[GGA-PBEsol] Ag₂Ca₃P₄Zn₂ [P3̄m1, no. 164], neutral Ag antisite on the P site (Ag(P)) (3-fold site), 33-atom cell: mean density of states in a window of roughly ±0.4 eV centred on EF = 0.242 states/eV per atom
[BEEF-vdW] Cu₂NbPt₅ [C2/m, no. 12], neutral Nb antisite on the Pt site (Nb(Pt)) (next to 4 Nb and 8 Pt), 32-atom cell: mean density of states in a window of roughly ±0.4 eV centred on EF = 0.599 states/eV per atom
[PET-OMAD-S (machine-learned potential)] GeSc₅Te₅ [P1̄, no. 2], substitutional Br impurity at the Te site (Br(Te)) (site 3 of 3), 1 in 15: substitution energy = -0.3 eV
[GGA-PBEsol] A15 Ti3Ir [Pm-3n], Au substituting for Ir, 1 in 8: mean density of states in a window of roughly ±0.4 eV centred on EF = 1.287 states/eV per atom
[r²SCAN] Mg2SiO4 [P-3m1], Mn substituting for Si, 1 in 6: M_tot per cell = 3 μ_B, maximum site-projected spin moment = 2.417 μ_B
[r²SCAN] Al₄B₃GaN₈ [Cm, no. 8]: lattice parameter a = 10.75 Å, cell parameter along the b axis = 2.908 Å, lattice parameter c = 10.16 Å
[GGA-PBEsol] AsSSc [P4/nmm, no. 129], neutral vacancy on the S sublattice (V(S)), 48-atom cell (remark: doubtful: the moment doesn't fit the electron count, so bands are partly filled on this k-mesh): M_tot per cell = 1.182 μ_B, maximum site-projected spin moment = 0.077 μ_B
[BEEF-vdW] PtTaZn₂ [P4mm, no. 99], substitutional Mn impurity at the Ta site (Mn(Ta)), 1 in 8: mean density of states in a window of roughly ±0.4 eV centred on EF = 0.394 states/eV per atom, degree of spin polarisation around EF = -1.04 %, M_tot per cell = 2.249 μ_B, maximum site-projected spin moment = 2.862 μ_B
[r²SCAN] Al₄CoCu [P3m1, no. 156], neutral vacancy on the Co sublattice (V(Co)), 24-atom cell (remark: doubtful: the result may have an error that comes from the set-up or the analysis): average nearest-neighbor outward relaxation at the defect site = -0.065 Å
[r²SCAN] AgNbPd₁₄ [P4/mmm, no. 123], neutral vacancy on the Pd sublattice (V(Pd)) (site 3 of 5), 32-atom cell, from the pure elements: formation energy E_f = 1.5 eV
[HSE] (110) O₂Ru surface [P4₂/mnm, no. 136], 6.3 Å film: calculated Eg = 0.0 eV; vs experimental value: bulk O2Ru (rutile, P42/mnm): band gap = 0 eV (metallic, no gap)
[r2SCAN+SOC] AgGa₂Rh₂ [P4/mbm, no. 127], neutral vacancy on the Ag sublattice (V(Ag)), 30-atom cell: mean density of states in a window of roughly ±0.4 eV centred on EF = 0.357 states/eV per atom